Sc-Cu-Zn compound Sc3Cu2Zn9 (space group Immm) / r²SCAN / Bader partial charge averaged over Sc sites: 1.54 e / Bader partial charge averaged over Cu sites: -0.46 e / Bader partial charge averaged over Zn sites: -0.41 e
Co-Ni compound Co4Ni3 (space group Immm) / r²SCAN / dip position in the reflection spectrum: 540 nm / reflectivity at the bottom of the spectral dip: 61 %
lanthanum iridium bismuth oxide (La3IrBiO) (space group P21/m) / r2SCAN+rVV10 / distance between the nearest lanthanum and oxygen atoms: 2.33 angstrom / distance between the nearest lanthanum and iridium atoms: 2.82 angstrom / distance between the nearest lanthanum and bismuth atoms: 3.35 angstrom
Ba2CuAu2 (space group C2/m) / r²SCAN / product of resistivity and electron mean free path along the least favourable axis: 34.0 ×10⁻¹⁶ Ω m²